Crystal	Case	Functional	Remark	Transition level above valence band of orthorhombic HfO2 (+1/0) [eV]
interstitial H near the interface of orthorhombic HfO2(100) on amorphous SiO2	6.4 Å into the amorphous SiO2 from interface 1, bonded to 1 O at charge +1, bonded to 1 Si at charge -1	TASK	one site in one model; a metastable level in HSE06; the H stays a proton, with its electrons on the stack's own atoms; the same calculation in HSE06 missed its lab check	3.71